First-principles data

Ca5B3O9F (Cm) (-1.5% [010] uniaxial strain) was studied in r2SCAN meta-GGA, where its energy relative to the unstrained cell equals 1.155 meV/atom and its uniaxial stress, positive in tension equals -1.955 GPa.
SrZnO2 (R-3m) (+2% (10-10) biaxial strain) was studied in PBEsol+U, where its energy relative to the unstrained cell equals 5.806 meV/atom and its mean in-plane stress, positive in tension equals 2.692 GPa.
Within r2SCAN meta-GGA, CuGa3As2Te2 (P-4m2) (+0.5% biaxial strain in the (110) plane) is found to have an energy relative to the unstrained cell of 0.372 meV/atom and a mean in-plane stress, positive in tension of 0.477 GPa.
Within MACE-MPA-0 (machine-learned potential), ZnHgSe2 (Cm) (+1% uniaxial strain along [001]) is found to have an energy relative to the unstrained cell of 0.399 meV/atom and a uniaxial stress, positive in tension of 0.474 GPa.
LiRhS2 (P-3m1) (+1.5% [0001]/[1-100] shear strain) was studied in PET-MAD-S 1.6+D3(BJ) (machine-learned potential), where its energy relative to the unstrained cell equals 0.382 meV/atom and its shear stress equals 0.518 GPa.
Ti2Pt2NiCuAl2 (P-4m2) (-1% [001] uniaxial strain) was studied in MACE-MPA-0 (machine-learned potential), where its energy relative to the unstrained cell equals 0.091 meV/atom and its uniaxial stress, positive in tension equals -0.227 GPa.
HfNb2Mo (P4/mmm) (+1.5% [001]/[100] shear strain) was studied in PET-OMAD-S (machine-learned potential), where its energy relative to the unstrained cell equals 0.455 meV/atom and its shear stress equals 0.548 GPa.
SrCaAuSb (F-43m) (+0.75% [100] uniaxial strain) was studied in r2SCAN meta-GGA, where its energy relative to the unstrained cell equals 0.239 meV/atom and its uniaxial stress, positive in tension equals 0.360 GPa.
ZnMoN2 (P63/mmc) (+1.5% biaxial strain in the (10-10) plane) was studied in r2SCAN meta-GGA, where its energy relative to the unstrained cell equals 7.133 meV/atom and its mean in-plane stress, positive in tension equals 7.564 GPa.
Within PET-OMat-S+D3(BJ) (machine-learned potential), MgGeN2 (R-3m) (-3% biaxial strain in (10-10), no Poisson relaxation) is found to have an energy relative to the unstrained cell of 27.15 meV/atom and a mean in-plane stress, positive in tension of -17.04 GPa.
Within rev-vdW-DF2, tellurantimony (Sb2Te3) (+3.6% [11-20]/[0001] shear strain) is found to have an energy relative to the unstrained cell of 3.883 meV/atom and a shear stress of 1.035 GPa.
Within PET-MAD-S 1.6 (machine-learned potential), Ti3Ru (Immm) (-1% (001) biaxial strain) is found to have an energy relative to the unstrained cell of 2.735 meV/atom and a mean in-plane stress, positive in tension of -2.745 GPa.
Within r2SCAN+D3(BJ), Bi4Te3S3 (Pmn21) (+2.25% shear strain between [010] and [100]) is found to have an energy relative to the unstrained cell of 0.083 meV/atom and a shear stress of 0.027 GPa.
fluorite-type PtAl2 (-2.4% [001] uniaxial strain) was studied in PET-OMAD-S (machine-learned potential), where its energy relative to the unstrained cell equals 3.260 meV/atom and its uniaxial stress, positive in tension equals -2.574 GPa.
Within PET-OMat-S (machine-learned potential), hcp Fe (P63/mmc) (+1.5% biaxial strain in the (11-20) plane) is found to have an energy relative to the unstrained cell of 5.293 meV/atom and a mean in-plane stress, positive in tension of 4.773 GPa.
Within DFT (PBEsol), KNbO3 (Amm2) (-2.4% biaxial strain in the (001) plane) is found to have an energy relative to the unstrained cell of 16.25 meV/atom and a mean in-plane stress, positive in tension of -8.608 GPa.